According to HSE06, a (010) film of GdSi (about 8 Å thick, with Ti for the outermost Gd) has a computed bandgap of 0.00 eV. According to HSE06, the (101) surface of Sc5PtAu4 (P4/mmm) (13.2 Å film) has a computed bandgap of 0.00 eV. At the HSE06 level, the Fe4 Sc1 Si2(001) surface (P4_2/mnm) (thickness t = 3.7 Å) shows a computed bandgap of 0.00 eV. According to HSE06, the (111) surface of RhO2 (Pa-3) (8.3 Å film) has a computed bandgap of 0.00 eV.